First-principles data

Within r2SCAN+rVV10, Pr2O2Se(0001)/Te2O5(001) is found to have a separation work of 0.85 J m⁻², a shortest film–substrate distance of 2.13 Å and a dipole potential step across the interface of -1.41 eV.
Within r2SCAN meta-GGA, amorphous P0.8Ti0.2O2.4 on 4H-SiC (remark: a learned potential made the glass) is found to have an insulator density of 2.097 g/cc and an ε_inf (insulator) of 2.366.
Gd on 3C-SiC(110) was studied in r2SCAN with HSE06 band edges (remark: this method failed its lab check; 4f levels left out), where its n-type barrier height equals 0.60 eV and its p-type barrier height equals 1.62 eV.
As(0001)/Ta2O5(110) was studied in r2SCAN+rVV10 (remark: this method failed a lab check: work of separation), where its separation work equals 0.52 J m⁻².